{"compound": "MnCs2H5F", "space_group": "I4mm, no. 107", "method": "DFT-HSE06", "remark": "doubtful: it includes the strain energy of another functional's geometry", "energy of mixing ΔE_mix (reference states: Cs2MnF6 and Cs2MnH6, both in space group Fm-3m) [meV/atom]": -21.12}
{"compound": "MnCs2HF5", "space_group": "I4mm, no. 107", "method": "DFT-PBEsol", "energy of mixing ΔE_mix (reference states: Cs2MnF6 and Cs2MnH6, both in space group Fm-3m) [meV/atom]": -22.94}